| Formula | Symmetry | Case | Functional | Remark | Result |
|---|---|---|---|---|---|
| magnesium at a coherent Σ3 (111)[1-10] twin boundary in face-centered cubic rhodium | - | substitutional at Rh site, 3.2 solute atoms/nm² | r²SCAN | - | closest Mg-Rh approach 2.68 Å; Bader-analysis charge state of the magnesium solute (negative = electrons gained) 1.61 e; grain boundary expansion relative to the clean boundary, measured along the boundary normal 0.03 Å |
| amorphous In-Zn oxide (In:Zn = 5:1) | - | O atom (bonded to 3 In and 1 Zn; 3.11 Å from the defect) at an O vacancy holding one H (charge +1; as H on metal; the missing O was bonded to 3 In; nearest metals In at 2.0 Å, In at 2.3 Å, In at 2.3 Å, Zn at 3.0 Å and In at 3.4 Å) | HSE06 on r2SCAN geometries | such values missed their lab check; a learned potential made the glass; the sign means little, as η is near 1 | ¹⁷O quadrupolar coupling constant C_Q 2.86 MHz |
| fluorinated MgO(111), with 13.1 bridging F per nm² | - | recoil ejection of MgF3 from the surface, outward-normal kick to the whole MgF3 group incl. shared ligands, 3 Mg-O and 6 F-Mg bonds to the surface, Mg 0.96 Å below the highest atom, 0.91 nm² cell, 0 K | r²SCAN | not checked against measurements | unrelaxed removal energy of neutral MgF3 (all atoms fixed) 15.04 eV |
| GaN(10-10) slab with each top Ga terminated by a single NH2 and each top N by a single H | - | O atom (in C5H7O2, which has no bond to the surface; bonded to C; accepting 3 H bonds from N; one of 2 alike) of reacted acetylacetone (enol) (split into C5H7O2 (with no bond to the surface) and H (on N)), adsorbed at an areal density of 1.01/nm² | PBEsol ΔSCF on r2SCAN+rVV10 geometries | its lab check passed, but had no case like this; other products may be lower | O 1s core ionization energy (relative to the vacuum level of the surface with no adsorbate, calibrated using one experimental peak) 534.99 eV |
| FeCl2(s) | C2/m | etch reaction FeCl2(s) + en(g) → FeCl2(en)(g) (en = ethylenediamine) | r2SCAN+rVV10 | - | overall reaction energy per removed atom 0.01 eV |
| SiH3Cl* on Ni/Si-terminated NiSi(111) bearing 0.6 pre-adsorbed 1,4-diisopropyl-1,4-diazabutadiene (iPr-dad) molecules per nm² | - | 1.54 nm² cell, iPr-dad: 1,4-diisopropyl-1,4-diazabutadiene | rev-vdW-DF2 | this method missed its lab check on clean surfaces; an adsorbed state may be short-lived; the clean surface's cell may differ in width | shift in adsorption energy vs. the clean surface (positive if weaker) -0.03 eV |
| Al2Pt | Fm-3m | - | PBEsol + non-self-consistent spin-orbit coupling on rescaled r2SCAN geometries | not checked against measurements | bulk ballistic conductance per unit area along [1-10] at 300 K 0.857 ×10¹⁵ S/m² |
| zincblende SiC | - | H interstitial defect paired with C on the Si site, 3C structure, defect charge 0, electron spin 1/2, nearly C3v-symmetric | PBEsol on HSE06 geometries | - | total carbon spin population 0.53 electrons; total hydrogen spin population 0.03 electrons; total silicon spin population 0.45 electrons |